formula & space group & lab value & method & remark & enthalpy of formation [eV per atom] \\
\hline
tetragonal K$_2$RbFrOCl$_2$ & I4mm, no. 107 & - & r2SCAN+D3(BJ)-ATM & - & -1.80 \\
monoclinic AlIn$_4$As$_2$NSb$_2$ & Cm, no. 8 & - & LDA & doubtful: it includes the strain energy of another functional's geometry & -0.10 \\
rhombohedral Al$_3$InAsSb$_3$ & R3m, no. 160 & - & MS0 & - & -0.28 \\
orthorhombic AlTa$_2$HfC$_4$ & Pmmm, no. 47 & - & r²SCAN & - & -0.61 \\
trigonal Ag$_2$Pt$_3$ & P$\bar{3}$m1, no. 164 & - & PET-MAD-S 1.6 (machine-learned potential) & - & -0.04 \\
orthorhombic Pt$_6$VTa & Cmmm, no. 65 & - & r²SCAN & - & -0.64 \\
trigonal BaNa$_2$O$_2$ & P$\bar{3}$m1, no. 164 & - & PBEsol & - & -1.75 \\
Hf3S2Se3Te & P3m1 & - & rVV10 & - & -1.32 \\
NaMgAsO4 & I-4 & - & SevenNet-0 (machine-learned potential) & - & -1.95 \\
monoclinic Re$_3$S$_3$Se$_2$Te & Cm, no. 8 & - & rVV10 & - & -0.20 \\
Lu2Sn & P63/mmc & - & HSE06 & - & -0.52 \\
orthorhombic Bi$_2$S$_2$BrI & Pmm2, no. 25 & - & rev-vdW-DF2 & - & -0.62 \\
rhombohedral CsIF$_6$ & R$\bar{3}$m, no. 166 & - & r²SCAN & - & -2.07 \\
tetragonal Al$_2$ZnMo & I4/mmm, no. 139 & - & BEEF-vdW & - & -0.26 \\
orthorhombic Co$_2$Fe$_2$MnSc & Imm2, no. 44 & - & PBEsol & - & -0.12 \\
monoclinic SnBePAs & Cc, no. 9 & - & PET-OMat-S (machine-learned potential) & - & -0.22 \\
SiZr2TiO8 & Cmm2 & - & PBEsol & - & -3.11 \\
monoclinic InCuMg$_2$Se$_4$ & Cm, no. 8 & - & MACE-MPA-0 (machine-learned potential) & - & -0.83 \\
Ni3C & R-3c & Ni3C (hexagonal, R-3c): formation enthalpy 36 kJ/mol (298 K) & r2SCAN+rVV10 & - & 0.05 \\
rhombohedral CuCo$_3$W$_2$ & R$\bar{3}$m, no. 166 & - & AM05 & doubtful: it includes the strain energy of another functional's geometry & 0.09 \\
cubic GaLaInCa & F$\bar{4}$3m, no. 216 & - & PBEsol+D3 & - & -0.53 \\
tetragonal IrTi$_2$Si$_2$ & P4/mbm, no. 127 & - & LDA & doubtful: it includes the strain energy of another functional's geometry & -0.98 \\
orthorhombic Sn$_2$LaKO$_6$ & Imm2, no. 44 & - & HSE06 & - & -2.19 \\
monoclinic HgZnPd$_4$Ca$_4$ & C2/m, no. 12 & - & HSE06 & - & -0.77 \\